{"formula": "UTl2O2Cl4", "sg": "C2/m, no. 12", "xc": "r2SCAN+rVV10", "6s orbital population per Tl atom (occupied states)": 1.9, "band center ε_6s − E_VBM of occupied Tl states [eV]": -2.62, "6p orbital population per Tl atom (occupied states)": 0.5, "band center ε_6p − E_VBM of occupied Tl states [eV]": -2.28, "6d orbital population per U atom (occupied states)": 1.8, "band center ε_6d − E_VBM of occupied U states [eV]": -3.22}
{"formula": "Ta2LaLi2O7", "sg": "I4/mmm, no. 139", "xc": "DFT (r2SCAN)", "2p orbital population per O atom (occupied states)": 5.0, "mean energy of the filled oxygen 2p states measured from the Fermi level [eV]": -6.67}